Calculated properties

Al₅As₄Sb (R3m, no. 160) by DFT (PBEsol) -> bulk modulus K 67 GPa
ZrWN2 (P-6) by PET-MAD-S 1.6 (machine-learned potential) -> bulk modulus K 282 GPa
L12 Ni3Fe (Pm-3m) by EAM (force field) -> bulk modulus K 159 GPa
Mo₂WCrO₁₂ (P1, no. 1) by PET-OMat-S (machine-learned potential) -> bulk modulus K 65 GPa
CoNiB2 (Pmc21) by PET-OMat-S (machine-learned potential) -> bulk modulus K 279 GPa
Ni₂Y₂Ge (Immm, no. 71) by PET-OMat-S (machine-learned potential) -> bulk modulus K 93 GPa
Nb (Im-3m) by DFT (PBE) -> bulk modulus K 170 GPa; vs measured: bulk modulus 169 GPa (bcc)
In₃Se₂S (Cm, no. 8) by PET-MAD-S 1.6+D3(BJ) (machine-learned potential) -> bulk modulus K 30 GPa
AgAuPt₃ (P1̄, no. 2) by EAM (force field) -> bulk modulus K 227 GPa
GaAlIn₂Cd₂O₈ (R3m, no. 160) by DFT (PBEsol) -> bulk modulus K 159 GPa
NiPtFe₂ (Pmmm, no. 47) by PET-OMat-S (machine-learned potential) -> bulk modulus K 177 GPa
GaAl4As4P (I-4) by SevenNet-l3i5+D3(BJ) (machine-learned potential) -> bulk modulus K 77 GPa
Fe2Ni2Tl2TeS3 (C2) by PET-OMat-S (machine-learned potential) (remark: not the ground state) -> bulk modulus K 43 GPa
GaB₃P₄ (P4̄3m, no. 215) by DFT (PBEsol) -> bulk modulus K 139 GPa
CaAs₃ (C2/m, no. 12) by PET-OMAD-S (machine-learned potential) -> bulk modulus K 46 GPa
CdMg₅ (P6̄2m, no. 189) by DFT (PBEsol) -> bulk modulus K 42 GPa
Cd3Zn2S3Se2 (R3m) by PET-MAD-S 1.6+D3(BJ) (machine-learned potential) -> bulk modulus K 61 GPa
LiAsSe₂ (C2/m, no. 12) by PET-MAD-S 1.6 (machine-learned potential) -> bulk modulus K 22 GPa
CaGa2C2 (P2/m) by PET-OMat-S (machine-learned potential) -> bulk modulus K 93 GPa
HfGeO₄ (P2₁/c, no. 14) by MACE-MPA-0+D3(BJ) (machine-learned potential) -> bulk modulus K 194 GPa; vs measured: HfGeO4 (I41/a): bulk modulus 242 GPa
YLuSe2F2 (R-3m) by DFT (PBE) -> bulk modulus K 68 GPa
K8SbP5 (Amm2) by PET-MAD-S 1.6 (machine-learned potential) -> bulk modulus K 20 GPa
HgZnCd₂Te₄ (Cm, no. 8) by r2SCAN meta-GGA -> bulk modulus K 42 GPa
HfSiC₂ (P6₃mc, no. 186) by PET-OMat-S (machine-learned potential) -> bulk modulus K 157 GPa
H5P3O10 (P-1) by MACE-MPA-0+D3(BJ) (machine-learned potential) -> bulk modulus K 36 GPa
NbSnS4 (P2/m) by PBE+D3(BJ) -> bulk modulus K 39 GPa
WHfO₄ (Cmmm, no. 65) by DFT (PBEsol) -> bulk modulus K 252 GPa
SnSiO₄ (C222₁, no. 20) by DFT (PBE) -> bulk modulus K 13 GPa
HfSnS2Se2 (Cm) by PET-OMAD-S (machine-learned potential) -> bulk modulus K 38 GPa
In₇P₅As₂ (R3m, no. 160) by PET-OMat-S (machine-learned potential) -> bulk modulus K 55 GPa
Rh₃Hf₃SiGe₂ (P6̄, no. 174) by PET-MAD-S 1.6 (machine-learned potential) -> bulk modulus K 160 GPa
ZnHg₂Te₂S (Cm, no. 8) by DFT (PBE) -> bulk modulus K 41 GPa